DFT results

Q: What does DFT-r2SCAN give for La2 Pt1 Rh4 Sn3 in P-4m2, No. 115?
A: The lightness (L*) is 77, the CIELAB a* is 2, the b* is 4 and the C* (CIELAB color) is 5.

Task: estimate the DFT-r2SCAN result for In1 Pt9 Ta2 in P4/mmm, No. 123.
Answer: lightness (L*) 81, CIELAB a* -1, b* -2 and C* (CIELAB color) 3

Q: What does DFT-r2SCAN give for Ir3 Rh3 W2 in Amm2, No. 38?
A: The lightness (L*) is 83, the CIELAB a* is -1, the b* is -1 and the C* (CIELAB color) is 2.

Task: estimate the DFT-r2SCAN result for Fe1 In1 Rh2 in P4/mmm, No. 123.
Answer: lightness (L*) 82, CIELAB a* 1, b* -2 and C* (CIELAB color) 2

Q: What does r²SCAN+rVV10 give for Ir1 La4 S3 in I4/mmm, No. 139?
A: The lightness (L*) is 60, the CIELAB a* is 14, the b* is -5 and the C* (CIELAB color) is 15.

Task: estimate the DFT-r2SCAN result for FeRhPt6 in P4/mmm.
Answer: lightness (L*) 87, CIELAB a* 0.00, b* 0.00 and C* (CIELAB color) 1

Task: estimate the DFT-r2SCAN result for Ca3YPd8 in R3m.
Answer: lightness (L*) 79, CIELAB a* 1, b* 4 and C* (CIELAB color) 4

Task: estimate the DFT-r2SCAN result for In1 La1 in Cmcm, No. 63.
Answer: lightness (L*) 81, CIELAB a* 0.00, b* 2 and C* (CIELAB color) 2